Calculations on PbSiGe$_{2}$ [No. 38] with r2SCAN yield an average DOS within approximately ±0.4 eV of the Fermi level of 0.084 states/eV per atom.

With PBEsol, we obtain for Mg$_{2}$Cd$_{3}$STe$_{4}$ [No. 44] a ΔE$_{f}$ of -0.62 eV atom⁻¹.